DFT results

According to DFT (PBEsol), CaSO4 (F-43m) (+1% uniaxial strain along [001]) has an elastic strain energy of 0.066 meV atom⁻¹ and a uniaxial stress (tension positive) of 0.087 GPa.
According to SevenNet-l3i5 (machine-learned potential), orthorhombic Ba₃Ti₂SnO₉ (Cmm2) (+1.2% [010] uniaxial strain) has an elastic strain energy of 1.436 meV atom⁻¹ and a uniaxial stress (tension positive) of 2.762 GPa.
According to DFT (PBE), monoclinic ordered Sn₀.₅Si₀.₅O₂ (P2₁) (-0.75% [001] uniaxial strain) has an elastic strain energy of 0.098 meV atom⁻¹ and a uniaxial stress (tension positive) of -0.163 GPa.
At the PET-MAD-S 1.6 (machine-learned potential) level, Hf3ZrO8 (Pmm2) (+1.6% biaxial strain in the (100) plane, other dimensions held) shows an elastic strain energy of 7.348 meV atom⁻¹ and an average in-plane normal stress (+ tensile, − compressive) of 6.160 GPa.
According to PET-OMat-S (machine-learned potential), hexagonal ordered Cd₀.₅Zn₀.₅Se (P6₃mc) ((0001) biaxial strain, ε = +1.5%) has an elastic strain energy of 3.336 meV atom⁻¹ and an average in-plane normal stress (+ tensile, − compressive) of 1.301 GPa.
According to MACE-MPA-0 (machine-learned potential), monoclinic RuCo (C2/m) (+0.75% [010] uniaxial strain) has an elastic strain energy of 0.670 meV atom⁻¹ and a uniaxial stress (tension positive) of 2.299 GPa.
According to PET-OMat-S (machine-learned potential), tetragonal cobalt distannide (I4/mcm) ((001) biaxial strain, ε = +3%) has an elastic strain energy of 19.21 meV atom⁻¹ and an average in-plane normal stress (+ tensile, − compressive) of 5.191 GPa.
At the rigid-ion Morse (force field) level, orthorhombic ordered Sn₀.₅Si₀.₂₅Ge₀.₂₅O₂ (Pmmm) ([100] axis strained by +1%, remaining dimensions unchanged) shows an elastic strain energy of 1.464 meV atom⁻¹ and a uniaxial stress (tension positive) of 4.451 GPa.
According to PET-OMAD-S (machine-learned potential), monoclinic In₄Al₂P₅Sb (Pm) ([001] axis strained by -4.5%, remaining dimensions unchanged) has an elastic strain energy of 19.30 meV atom⁻¹ and a uniaxial stress (tension positive) of -5.596 GPa.
At the PET-OMat-S (machine-learned potential) level, spinel MgTi₂O₄ ((001) biaxial strain, ε = -2.4%) shows an elastic strain energy of 8.039 meV atom⁻¹ and an average in-plane normal stress (+ tensile, − compressive) of -4.861 GPa.
According to rigid-ion Morse (force field), Sr2SnTiO6 (Fm-3m) (+1.2% uniaxial strain along [110]) has an elastic strain energy of 1.350 meV atom⁻¹ and a uniaxial stress (tension positive) of 2.818 GPa.
At the PET-OMAD-S (machine-learned potential) level, γ′-NbCo₃ (-3% (001) biaxial strain, out-of-plane dimension fixed) shows an elastic strain energy of 36.74 meV atom⁻¹ and an average in-plane normal stress (+ tensile, − compressive) of -19.50 GPa.
At the PET-OMAD-S (machine-learned potential) level, tetragonal In₃PSb₂ (I4/mmm) ([001] axis strained by +1.6%, remaining dimensions unchanged) shows an elastic strain energy of 1.910 meV atom⁻¹ and a uniaxial stress (tension positive) of 1.438 GPa.
At the DFT (PBEsol) level, Pb2BiTaO6 (Amm2) (+1.5% biaxial strain in the (100) plane) shows an elastic strain energy of 1.621 meV atom⁻¹ and an average in-plane normal stress (+ tensile, − compressive) of 1.259 GPa.
At the GFN1-xTB (tight binding) level, rhombohedral ordered In₀.₈Al₀.₂P (R3m) (+1% [0001] uniaxial strain) shows an elastic strain energy of 0.740 meV atom⁻¹ and a uniaxial stress (tension positive) of 0.933 GPa.
At the DFT (PBE) level, trigonal CaCdZnSb₂ (P3m1) ((0001) biaxial strain, ε = -2%) shows an elastic strain energy of 6.264 meV atom⁻¹ and an average in-plane normal stress (+ tensile, − compressive) of -1.875 GPa.
According to PET-OMAD-S (machine-learned potential), 2H-SiC (P63mc) (+3.38% shear strain between [0001] and [1-100]) has an elastic strain energy of 5.797 meV atom⁻¹ and a τ of 5.209 GPa.
At the PET-OMat-S (machine-learned potential) level, fluorite-type CoSi2 (Fm-3m) (+1% uniaxial strain along [111]) shows an elastic strain energy of 0.819 meV atom⁻¹ and a uniaxial stress (tension positive) of 1.956 GPa.
According to MACE-MPA-0 (machine-learned potential), rhombohedral ordered Mg₀.₄Zn₀.₆O (R3m) ((101̄0) biaxial strain, ε = -3%) has an elastic strain energy of 13.12 meV atom⁻¹ and an average in-plane normal stress (+ tensile, − compressive) of -5.587 GPa.
At the CHGNet 0.3.0 (machine-learned potential) level, monoclinic TaSiC₂ (Pm) ([001] axis strained by -2.25%, remaining dimensions unchanged) shows an elastic strain energy of 4.019 meV atom⁻¹ and a uniaxial stress (tension positive) of -4.552 GPa.
At the CHGNet 0.3.0+D3(BJ) (machine-learned potential) level, Mo3WSe8 (Pmm2) (+1.5% biaxial strain in the (010) plane) shows an elastic strain energy of 4.932 meV atom⁻¹ and an average in-plane normal stress (+ tensile, − compressive) of 2.629 GPa.
According to DFT (r2SCAN), Ag5In4Sn (Cm) (+2% biaxial strain in the (010) plane, other dimensions held) (remark: doubtful) has an elastic strain energy of 6.696 meV atom⁻¹.
At the SevenNet-0+D3(BJ) (machine-learned potential) level, orthorhombic AgInAsCl (I2₁2₁2₁) ((001) biaxial strain, ε = -1.5%) (remark: doubtful: it relaxed to a cell whose proportions differ from the given one's by over 8%) shows an elastic strain energy of 1.694 meV atom⁻¹ and an average in-plane normal stress (+ tensile, − compressive) of -0.594 GPa.
According to DFT (PBEsol), a 2D form of ordered Ta₀.₅Nb₀.₅SeSI₂ (uniaxial strain of +3% in the sheet plane, transverse to the shortest primitive vector) has an elastic strain energy of 4.208 meV atom⁻¹ and an in-plane uniaxial stress (+ tensile, − compressive) of 1.140 N/m.